DFT results

At the HISS level, a (11-20)-oriented film of rubidium hexafluororuthenate(V) (roughly 8 Å in thickness, outermost F sites occupied by Cl) shows a largest local spin magnetic moment μ_spin of 1.944 μB.
At the rMS-RPBEl level, WCuAl (P3112) shows a DOS near EF (about ±0.2 eV) of 0.606 states/eV per atom.
According to DFT (r2SCAN), MgCd3Cu6Si2 (P3m1) has a V/N of 14 Å³ per atom.
According to r2SCAN+D3(BJ), ZrW2MoSe8 (Pmm2) has a calculated band-gap energy of 0.0 eV.
According to DFT-LDA, the point defect Cu_Zn× (site 3 of 3) in MgLa2Cu3Zn4 (P-4m2) (30-atom supercell) (remark: doubtful: the cells may differ in a second way, such as a distortion that only some of them made, so their differences needn't come from the stated change) has a DOS near EF (about ±0.4 eV) of 0.691 states/eV per atom.
At the SOGGA level, the point defect Cd_Ag (site 1 of 3) in CsAg3F6 (P1) (1 out of 9) (remark: doubtful) shows a total spin magnetic moment of the cell of 0.000 μB and a largest local spin magnetic moment μ_spin of 0.000 μB.
At the DFT (r2SCAN) level, RbNaMgCdBi2 (Pmm2) shows a bulk modulus B0 of 18 GPa.
According to vdW-DF3-opt2, a sheet of HfS2Cl2 (C2/m) (1 layer) has an IP of 6.3 eV.
At the SG4 level, In substituting for Ag (next to 7 Ag and 6 Cu) in Ag5Cu3 (Pmm2) (1 in 20) shows a DOS near EF (about ±0.4 eV) of 0.293 states/eV per atom.
At the DFT (PBEsol) level, the point defect Vac_Mg× (6-fold site) in Mg3Ni4P4 (C2/m) (relative to the pure elements, supercell of 33 atoms) shows an E_form of 1.4 eV.
According to PBEsol+D3(BJ)-ATM, the point defect Vac_Sn× in URhSn (P-62m) (relative to the pure elements, supercell of 27 atoms) (remark: doubtful: it includes the strain energy of another functional's geometry) has an E_form of 3.0 eV.
At the r2SCAN+D3(BJ) level, Hg4Se3S (Pm) shows a V/N of 27 Å³ per atom.
At the DFT (r2SCAN) level, Ca8Zn6CdIn (Cmmm) shows a calculated band-gap energy of 0.0 eV.
At the DFT (PBEsol) level, La5Ag4 (C2/m) shows a formation energy per atom of -0.2 eV/atom.
According to PET-OMat-S (machine-learned potential), In2Pd4SnSbBi2 (Cm) has a V/N of 23 Å³ per atom.
At the DFT (r2SCAN) level, the point defect Pt_Ru in MgRuFeP2 (I-4m2) (1 out of 5) shows a cell length a of 3.915 Å, a lattice parameter c of 9.065 Å, a mean distance between the dopant and its 4 nearest neighbours of 2.346 Å and a relative change in mean atomic volume of 0.493 %.